{"formula": "BiAsO₄", "sg": "Pbcn", "experimental value": "BiAsO4 (monoclinic, P21/c): density = 7.14 g/cm³ (298 K)", "xc": "r²SCAN", "crystal density [g/cm³]": 7.322, "average nearest-neighbor distance [Å]": 1.822, "unit cell dimension a [Å]": 4.906, "cell length b [Å]": 12.15, "c [Å]": 5.295}
{"formula": "MgCd₃Se₃Te", "sg": "P3m1", "xc": "r²SCAN", "crystal density [g/cm³]": 5.035, "average nearest-neighbor distance [Å]": 2.650, "unit cell dimension a [Å]": 4.395, "c [Å]": 14.31, "average nearest-neighbor distance at the 4-coordinate Mg site [Å]": 2.701}
{"formula": "RhZrAs", "sg": "F-43m", "xc": "r²SCAN", "crystal density [g/cm³]": 7.982, "average nearest-neighbor distance [Å]": 2.629, "unit cell dimension a [Å]": 6.072, "average nearest-neighbor distance at the 4-coordinate Zr site [Å]": 2.629}
{"formula": "Zn₃CdCa₂Se₆", "sg": "P3m1", "xc": "r²SCAN", "crystal density [g/cm³]": 4.338, "average nearest-neighbor distance [Å]": 2.553, "unit cell dimension a [Å]": 4.215, "c [Å]": 21.46, "average nearest-neighbor distance at the 4-coordinate Ca site [Å]": 2.768}
{"formula": "AuCaRbS₂", "sg": "Cmme", "xc": "HSE06", "crystal density [g/cm³]": 4.185, "average nearest-neighbor distance [Å]": 2.628, "unit cell dimension a [Å]": 7.453, "cell length b [Å]": 15.01, "c [Å]": 5.486, "average nearest-neighbor distance at the 4-coordinate Ca site [Å]": 2.770}
{"formula": "MgHg2S3", "sg": "P3m1", "xc": "HSE06", "crystal density [g/cm³]": 5.802, "average nearest-neighbor distance [Å]": 2.513, "unit cell dimension a [Å]": 4.141, "c [Å]": 20.11, "average nearest-neighbor distance at the 4-coordinate Hg site [Å]": 2.553}
{"formula": "HfMo2PtS8", "sg": "C2/m", "xc": "PBEsol", "crystal density [g/cm³]": 5.922, "average nearest-neighbor distance [Å]": 2.412, "unit cell dimension a [Å]": 11.89, "cell length b [Å]": 6.526, "c [Å]": 6.995, "angle β between the conventional lattice vectors a and c [°]": 121.9}
{"formula": "TaV₂MoC₄", "sg": "R3m", "xc": "r²SCAN", "crystal density [g/cm³]": 8.980, "average nearest-neighbor distance [Å]": 2.128, "unit cell dimension a [Å]": 3.042, "c [Å]": 29.55, "average nearest-neighbor distance at the 6-coordinate Mo site [Å]": 2.177}